DFT results

compound & space group & functional & shear modulus [GPa] & elastic modulus [GPa] \\
\hline
Ru5Zn2Te12 & No. 31 & r²SCAN+rVV10 & 60 & 150 \\
V2PdS6 & No. 12 & r²SCAN+rVV10 & 28 & 70 \\
LiBTe2 & No. 122 & r²SCAN+rVV10 & 21 & 55 \\
Mn2NiHgO6 & No. 12 & r²SCAN+U & 31 & 82 \\
Lu3Ge2Si2 & No. 71 & r2SCAN & 52 & 131 \\
V3MoN4 & P-6m2 & r2SCAN & 269 & 647 \\
CoTa4Si & No. 65 & r2SCAN & 109 & 283 \\
AlHfB4 & No. 191 & r2SCAN & 146 & 357 \\
Fe3Ge2O8 & No. 64 & r²SCAN+U & 72 & 187 \\
GeSiAs2 & Cm & r²SCAN+rVV10 & 24 & 57 \\
Ga3Cu2Pr & No. 191 & r2SCAN & 54 & 136 \\
Zn4Cu9La & No. 140 & r2SCAN & 35 & 94 \\